MoS2Se2W (P-6m2) by r2SCAN+D3(BJ) -> softest optical mode frequency at q = 0 (negative if unstable) 25.68 cm^-1
Al3Ni (C2/m), +1% strain applied along the [100] axis by HSE (remark: doubtful: it relaxed to a cell whose proportions differ from the given one's by over 8%) -> softest optical mode frequency at q = 0 (negative if unstable) 113.3 cm^-1